- tetragonal Ga4GeSb2Se in I-42m: Boltzmann equation in r²SCAN proportion of κ_L due to wave-like phonon tunnelling at room temperature (Boltzmann equation, r2SCAN) 1.26 %, κ_L anisotropy (max/min) at room temperature from the r²SCAN phonon BTE 1.10, r2SCAN BTE phonon thermal conductivity κ_ph in the direction of poorest heat conduction at room temperature 8.21 W m-1 K-1, mean relative spectral width of the phonon modes at room temperature from Boltzmann transport theory at the r²SCAN level 0.90 %, average lattice thermal conductivity at room temperature from the Boltzmann transport equation with r2SCAN 8.76 W m-1 K-1
- trigonal ordered Mg0.8Cd0.2Se in P3m1: r²SCAN's bands fitted to HSE06's (with spin-orbit coupling) input bandgap (HSE06+SOC) 2.46 eV
- orthorhombic Ti5ON4 in Immm: r2SCAN meta-GGA rigidity modulus 174 GPa, Young's modulus E 432 GPa
- orthorhombic NiCu2TeO6 in Ibca, temperature: 300: r²SCAN+U (remark: without scattering by spins) lattice thermal conductivity along the most conductive direction at room temperature (BTE, r2SCAN+U) 1.74 W m-1 K-1, directionally averaged isotopically pure lattice thermal conductivity κ_lat at room temperature from the Boltzmann transport equation with r²SCAN+U 1.66 W m-1 K-1, r2SCAN+U phonon thermal conductivity in the a direction at room temperature from Boltzmann transport theory 1.61 W m-1 K-1, κ_lat,b (300 K, BTE, r²SCAN+U) 1.74 W m-1 K-1, κ_ph ∥ c (300 K, BTE, r2SCAN with Hubbard U) 1.63 W m-1 K-1
- La2C2Se in C2/c: r2SCAN meta-GGA phonon mean free path at 50% cumulative lattice thermal conductivity at room temperature (BTE, r2SCAN) 20.6 nm, Γ_4ph/Γ_total of heat-carrying phonons at room temperature (r2SCAN, BTE) 14.2 %
- tetragonal In2CuAsS2 in I-4m2: r2SCAN meta-GGA E_f -0.53 eV per atom
- rhombohedral InSbTe3 in R3m: Boltzmann equation in r²SCAN+rVV10 proportion of κ_L due to wave-like phonon tunnelling at room temperature (Boltzmann equation, r2SCAN) 18.58 %, mean fractional phonon linewidth ⟨Γ/ω⟩ at room temperature from vdW-corrected r²SCAN 5.6 %, average lattice thermal conductivity at room temperature from the Boltzmann transport equation with r2SCAN 0.76 W m-1 K-1
- NaCaTiTaO6 in P21: r2SCAN meta-GGA total magnetic moment per atom 0.00 μB per atom
- tetragonal AlMn6Si in P4/mmm: r2SCAN meta-GGA imaginary part of the interband dielectric function averaged over 800–2500 nm 29.1, spectrally averaged (700–1350 nm) volume-normalised absorption of a small nanosphere in water 5.04 μm² per μm³, spectrally averaged (400–700 nm) volume-normalised absorption of a small nanosphere in water 12.3 μm² per μm³
- tetragonal W4Ta3 in I4/mmm: r2SCAN meta-GGA density 18.19 g cm⁻³, signed distance to the hull of all other phases (positive above) 17 meV/atom, E_coh per atom 8.06 eV per atom, DOS at the Fermi level 0.51 per eV per atom
- maricite-type VMnAgO4: r²SCAN+U rigidity modulus 35 GPa, Young's modulus E 95 GPa
- tetragonal In2Pt8As in P4/mmm: r2SCAN meta-GGA density 17.24 g cm⁻³, signed distance to the hull of all other phases (positive above) -2 meV/atom, E_coh per atom 5.23 eV per atom, DOS at the Fermi level 0.49 per eV per atom
- triclinic TlTeSe2 in P-1, (101) surface: r²SCAN+rVV10 (remark: perhaps lowered by a distortion) surface energy σ 0.25 J/m^2
- cubic ordered Mg0.25Hg0.75Se in P-43m, temperature: 300: Boltzmann equation in the hybrid HSE06 mean relative phonon linewidth at room temperature (BTE, HSE06) 8.60 %
- monoclinic MoLu2O6 in C2/c: Boltzmann equation in r²SCAN proportion of κ_L due to wave-like phonon tunnelling at room temperature (Boltzmann equation, r2SCAN) 21.45 %, κ_L anisotropy (max/min) at room temperature from the r²SCAN phonon BTE 1.44, r2SCAN BTE phonon thermal conductivity κ_ph in the direction of poorest heat conduction at room temperature 2.21 W m-1 K-1, mean relative spectral width of the phonon modes at room temperature from Boltzmann transport theory at the r²SCAN level 2.58 %, average lattice thermal conductivity at room temperature from the Boltzmann transport equation with r2SCAN 2.60 W m-1 K-1
- orthorhombic Ag2SiO3 (silver metasilicate) in Cmc2_1, (100) surface: r2SCAN meta-GGA surface energy σ 0.52 J/m^2
- rhombohedral Gd6TeO12 in R-3: HSE06, on the structure from r²SCAN high-frequency relative permittivity 3.84
- Ta4CoAs in P4/mcc: r2SCAN meta-GGA room-temperature resistivity 90.3 μΩ cm
- tetragonal Sn4RuMg in I4/mcm: r2SCAN meta-GGA maximum zone-center phonon frequency without the nonanalytic correction 280 cm-1
- Nb4H3Se2S6 in P63/mmc: r²SCAN+rVV10 density 4.85 g cm⁻³, signed distance to the hull of all other phases (positive above) 5 meV/atom, E_coh per atom 4.86 eV per atom, DOS at the Fermi level 0.17 per eV per atom
- Sc4GeS3 in I4/mmm: r2SCAN meta-GGA cell volume per atom 18.6 Å³/atom
- orthorhombic Ce2K2S5 in Cmce: r²SCAN+rVV10 B_0 47 GPa
- rhombohedral ordered AlAs0.5P0.5 in R3m: Boltzmann equation in r²SCAN proportion of κ_L due to wave-like phonon tunnelling at room temperature (Boltzmann equation, r2SCAN) 0.15 %, κ_L anisotropy (max/min) at room temperature from the r²SCAN phonon BTE 1.39, r2SCAN BTE phonon thermal conductivity κ_ph in the direction of poorest heat conduction at room temperature 49.90 W m-1 K-1, mean relative spectral width of the phonon modes at room temperature from Boltzmann transport theory at the r²SCAN level 0.33 %, average lattice thermal conductivity at room temperature from the Boltzmann transport equation with r2SCAN 62.83 W m-1 K-1
- trigonal Ta2Ti3C4 in P-3m1: r2SCAN meta-GGA cell volume per atom 11.4 Å³/atom
- Heusler AlPd2Sc in Fm-3m: r2SCAN meta-GGA plasma energy ħω_p (r2SCAN) 5.94 eV, r2SCAN resistivity of a square wire of width 8 nm at room temperature 26.3 μΩ cm, phonon contribution to the resistivity at 77 K (Ziman formula, r2SCAN meta-GGA) 4.15 μΩ cm, electron transport lifetime τ_tr at room temperature (Drude model, r2SCAN) 7.1 fs, phonon-limited (1/ρ)(dρ/dT) at room temperature 0.345 % per K, maximum-to-minimum directional resistivity ratio from the r²SCAN functional 1.00
- Mn5Al in Cmmm, (100) surface: r2SCAN meta-GGA surface energy σ 1.67 J/m^2
- rhombohedral IrLa6O12 in R-3, temperature: 300, mass of: La, mass: 45.0: Boltzmann equation in r²SCAN, with La's mass set to 45 (remark: without scattering by spins) κ_L along b at room temperature (r2SCAN, phonon BTE, modified mass for one element) 4.02 W m-1 K-1, lattice thermal conductivity along the c axis at room temperature (BTE, r2SCAN, one element's mass modified) 4.84 W m-1 K-1
- orthorhombic Ba5Sb2O2 in Ima2: r²SCAN+rVV10 E_f -2.00 eV per atom
- V6O11 in P-1: HSE06, on the structure from r²SCAN+U high-frequency relative permittivity 6.82
- tetragonal calcium wolframate: phonons at Γ and the response to a field (r²SCAN+U) low-frequency dielectric constant used as input to AMSET 10.5, effective polar optical phonon energy ħω_po 56 meV
- monoclinic Au2As2P in C2/m: r2SCAN meta-GGA cell volume per atom 21.7 Å³/atom
- monoclinic Bi2O6C4 in C2/m: r2SCAN meta-GGA rigidity modulus 19 GPa, Young's modulus E 48 GPa